Simulation summary

r2SCAN+U predicts that hexagonal CoPdO₂ (palladium cobalt oxide) (space group P6₃/mmc) has a density of 7.98 g/cm³, an energy above competing phases of -12 meV/atom and a states at Fermi level of 0.12 per eV per atom. GGA-PBEsol gives cubic CeGd₃O₆ (space group Ia3̄) an energy to lift an f electron into the empty bands, in the Hubbard-I limit of 2.6 eV. r²SCAN predicts that TiMoC2 (space group P63/mmc) has a bulk modulus of 317 GPa. r²SCAN gives the (10-1) surface of Gd2GaHf3N3 (space group C2/m) a surface energy of 1.99 J/m².